trigonal CsVS2O8 (P-3, no. 147) by GGA-PBEsol => largest spin moment on one atom 1.619 μB